Task: estimate the GFN1-xTB (tight binding) result for GeSi3 [R3m] (at a pressure of 2 GPa).
Answer: lowest optical phonon at the zone centre (negative if imaginary) 75.05 cm⁻¹

Q: What does GGA-PBEsol give for WC-type niobium mononitride ((0001)-plane biaxial strain: -1%)?
A: The lowest optical phonon at the zone centre (negative if imaginary) is 537.8 cm⁻¹.